First-principles data

crystal	symmetry	theory	result
Cs2WO(O2)F4	P1	derived from HSE06, and from the study of self-trapping (r2SCAN+rVV10, with the carrier's self-interaction removed), with any spin-orbit correction	calculated bandgap with any SOC correction, minus the depth of the hole polaron level 1.94 eV
SrTa4C4	I4/m	DFT-PBEsol	formation energy per atom -0.4 eV atom⁻¹